Calculated properties

According to PBEsol, Ca4AuCu in I422 (-1% biaxial strain in the (001) plane) has a volume of 27.6 Å³ per atom.